Calculated properties

gaseous Ir(acac)(C2H4) (name: (acetylacetonato)(ethylene)iridium) was studied in G0W0@ωB97X-D3(BJ)//ωB97X-D3(BJ) (remark: not checked against measurements), where its binding energy of occupied level 19 (counted from the highest, with levels of like energy grouped) equals 15.4 eV, its binding energy of occupied level 20 (counted from the highest, with levels of like energy grouped) equals 16.4 eV, its binding energy of occupied level 21 (counted from the highest, with levels of like energy grouped) equals 16.9 eV, its binding energy of occupied level 22 (counted from the highest, with levels of like energy grouped) equals 18.1 eV, its binding energy of occupied level 23 (counted from the highest, with levels of like energy grouped) equals 18.9 eV and its binding energy of occupied level 24 (counted from the highest, with levels of like energy grouped) equals 19.6 eV. Within G0W0@ωB97X-D3(BJ)//ωB97X-D3(BJ), gaseous PtCl2(PMe3) (name: dichloro(trimethylphosphine)platinum) (remark: not checked against measurements) is found to have a binding energy of occupied level 19 (counted from the highest, with levels of like energy grouped) of 23.5 eV, a binding energy of occupied level 20 (counted from the highest, with levels of like energy grouped) of 23.5 eV and a binding energy of occupied level 21 (counted from the highest, with levels of like energy grouped) of 25.7 eV. Within G0W0@ωB97X-D3(BJ)//ωB97X-D3(BJ), gaseous Ru(CO)3(tBu-dad) (name: tricarbonyl(1,4-di-tert-butyl-1,4-diazabutadiene)ruthenium) (remark: not checked against measurements) is found to have a binding energy of occupied level 19 (counted from the highest, with levels of like energy grouped) of 15.3 eV, a binding energy of occupied level 20 (counted from the highest, with levels of like energy grouped) of 15.6 eV, a binding energy of occupied level 21 (counted from the highest, with levels of like energy grouped) of 16.0 eV, a binding energy of occupied level 22 (counted from the highest, with levels of like energy grouped) of 16.2 eV, a binding energy of occupied level 23 (counted from the highest, with levels of like energy grouped) of 17.0 eV and a binding energy of occupied level 24 (counted from the highest, with levels of like energy grouped) of 17.0 eV.